DFT results

hexagonal Hf6MnInBi [P-6] by DFT-r2SCAN → volume 21.1 A^3/atom
tetragonal Nb2Co [I4/mcm] by r²SCAN+rVV10 → mean density of states in a window of roughly ±0.4 eV centred on E_F 0.945 states/eV per atom
rhombohedral RbScSe2 [R3m] by HSE06+BSE → exciton binding energy (lowest direct state) 0.389 eV, photon energy of the first optically allowed exciton resonance 2.559 eV
monoclinic Mg4Ag6InHg [P2/m], 1:1 superlattice by DFT (LDA) (remark: doubtful: it includes the strain energy of another functional's geometry) → E_form -0.21 eV per atom